Calculated properties

When the (110) surface of Al2GeTe in I-42d is calculated with RPBE, the adsorption energy of CO calculated with the RPBE functional is -0.35 eV. We ran r²SCAN+U+rVV10 on the (10-10) surface of CsMo3Cl7 in P-31c and found that its surface energy γ is 0.21 J/m2. When Tl2LaCl5 in Pnma is calculated with HSE06, the theoretical energy gap is 4.66 eV. We ran r²SCAN+rVV10 on CaLa5Se8 in I-4 and found that its density ρ is 6.15 g/cm3, its energy relative to competing phases is 7 meV per atom, its E_coh is 5.55 eV atom⁻¹ and its total DOS at the Fermi energy is 0.56 per eV per atom. When the (20-1) surface of Hf2Sb2H in C2/m is calculated with the study of adsorption in BEEF-vdW (on RPBE's structures), the BEEF-vdW ensemble uncertainty in the O adsorption energy is 0.34 eV. When the (001) surface of Ta5Mo in P4/mmm is calculated with r²SCAN+rVV10, the surface energy γ is 3.07 J/m2. We ran r²SCAN+U on perovskite GdTiO3 and found that its volume is 11.9 Å3/atom. When SnTe in Pnma is calculated with the study of doping limits (r²SCAN+rVV10, against HSE06's band edges), the upper limit of the Fermi level under n-type doping, measured down from the CBM is -0.19 eV, the p-type dopability limit above the valence band edge is -0.46 eV and the lesser of the p-type doping limit above EV and the n-type doping limit below EC is -0.46 eV. When Zr2SnN in P63/mmc (element: N) is calculated with r²SCAN, initial state alone, the mean initial-state EB(N 1s) is 397.66 eV and the span of 1s core-level energies over all nitrogen sites without final-state effects is 0.00 eV. When Sc3TiO6 in R-3 is calculated with r²SCAN, the E_form is -3.66 eV atom⁻¹. We ran r²SCAN+rVV10 on beta-brass (CuZn) in Pm-3m and found that its total magnetic moment per atom is 0.00 μB/atom. When the (10-10) surface of CaNiAl9 in P63/mmc (spin polarization neglected) is calculated with r²SCAN, the workfunction is 3.20 eV. We ran r²SCAN on Ba2Cu2ThTe5 in C2/m and found that its E_form is -1.33 eV atom⁻¹. We ran r²SCAN on YCu2Ga2 in I4/mmm and found that its G is 38 GPa and its Young's modulus E is 102 GPa. We ran r²SCAN+rVV10 on K3In2Te4 in Pnnm and found that its density ρ is 4.19 g/cm3, its energy relative to competing phases is 53 meV per atom, its E_coh is 2.90 eV atom⁻¹ and its total DOS at the Fermi energy is 0.15 per eV per atom. We ran r²SCAN on an interstitial C atom in MoRu7 in P-6m2 and found that its binding energy Eb of one inserted C atom is -1.10 eV, its partial atomic volume of a single added C atom is 7.7 Å3 and its net cell magnetic moment change ΔM for one added C atom is 0.00 Bohr magnetons.